First-principles data

According to r²SCAN, Pr4O4TeSe (space group P4/mmm) has an atomic volume of 21.1 Å3/atom. According to r2SCAN+rVV10, Rb3CuSe2 (space group R-3c) has an atomic volume of 37.2 Å3/atom.